{"formula": "Rb2PbSnSb2", "sg": "P3m1", "xc": "r²SCAN shifted to the HSE06 gap + SOC", "refractive index at long wavelengths": 3.53, "electronic permittivity": 12.4, "refractive index at 589 nm": 3.67, "birefringence at long wavelengths": 0.663, "birefringence at 589 nm": 1.063, "onset of direct absorption at 1 per μm [eV]": 0.50}
{"formula": "In3NbPt12", "sg": "P4/mmm", "xc": "r2SCAN", "calculated band gap with spin-orbit coupling [eV]": 0.00}
{"formula": "NbRhTi2", "sg": "P4/mmm", "xc": "r2SCAN", "wavelength (dip in reflectance) [nm]": 450, "reflectance (dip in reflectance) [%]": 49}
{"formula": "Hf4Ir3Zn", "sg": "I4/mmm", "xc": "r2SCAN", "mean Bader basin volume (Hf) [Å³]": 13.1, "mean Bader basin volume (Ir) [Å³]": 25.1, "mean Bader basin volume (Zn) [Å³]": 15.1}